Task: estimate the r2SCAN result for a neutral Si vacancy (site 8 of 8) in SnSi8C [#1] (30-atom simulation cell).
Answer: largest displacement magnitude among host-lattice atoms 0.787 Å

Task: estimate the HSE06 result for a neutral Ni vacancy in NiGeP3 [#9] (30-atom cell, chemical potentials of the pure elements) (remark: doubtful: it includes the strain energy of another functional's geometry).
Answer: formation enthalpy 2.02 eV

Task: estimate the PBEsol result for La2Ni3Ge [P-6m2].
Answer: volume per atom 19.4 Å^3/atom

Task: estimate the LDA result for CdO [I4/mcm].
Answer: electronic density of states near the Fermi level (within about 0.2 eV) 0.103 states/eV per atom

Task: estimate the MS1 result for the (0001) surface of RhPd2In6 [P-3m1] (10.8 Å film).
Answer: work function φ 3.91 eV

Q: What does PBEsol give for a neutral S vacancy (site 2 of 4) in CsVP2S7 [C2] (33-atom cell)?
A: The net spin magnetization integrated over the cell is 6 μ_B and the largest on-site spin moment is 1.690 μ_B.

Task: estimate the r2SCAN result for an As-for-O substitution in NbCoSr2O6 [#225] (substituted fraction x = 1/24).
Answer: net spin magnetization integrated over the cell 13 μ_B and largest on-site spin moment 2.875 μ_B

Q: What does MS1 give for Hf4Se3STe4 [#8] (remark: doubtful: it includes the strain energy of another functional's geometry)?
A: The energy of mixing ΔE_mix (reference states: HfSTe and HfSeTe, both in space group P2/m) is 0.107 meV/atom.

Q: What does r2SCAN give for an In-for-Ti substitution (site 1 of 2) in D024 Pt3Ti (substituted fraction x = 1/8) (remark: doubtful: the average over energy may be far from the value at the Fermi level itself, and can even change the other way)?
A: The electronic density of states near the Fermi level (within about 0.4 eV) is 0.468 states/eV per atom.

Task: estimate the MS-B86bl result for Pt2MnSc [#123].
Answer: electronic density of states near the Fermi level (within about 0.4 eV) 0.370 states/eV per atom, spin polarisation near the Fermi level -66.83 % and largest on-site spin moment 3.825 μ_B

Q: What does rMS-RPBEl give for an As-for-Si substitution in AlB2-type YSi2 (substituted fraction x = 1/24) (remark: doubtful: it includes the strain energy of another functional's geometry)?
A: The energy of substitution is -0.01 eV.

Q: What does DD-r²SCANH give for In substituting for Zn (3-fold site) in MgZn2WO6 [R3] (1 in 8)?
A: The computed widest DOS gap near the Fermi level EF is 3.541 eV, the net spin magnetization integrated over the cell is 1 μ_B and the largest on-site spin moment is 0.180 μ_B.